Computed values

Task: estimate the r2SCAN result for an O atom (bonded to 1 In and 2 Ga; 3.50 Å from the defect) at interstitial H (charge +1; as a hydroxyl; nearest metals Ga at 2.4 Å, Zn at 2.6 Å, Ga at 2.6 Å, Ga at 3.1 Å and Zn at 3.1 Å) in amorphous InGaZnO4 (remark: such values missed their lab check; a learned potential made the glass).
Answer: ¹⁷O quadrupolar coupling constant C_Q 5.27 MHz and electric field gradient asymmetry parameter 0.80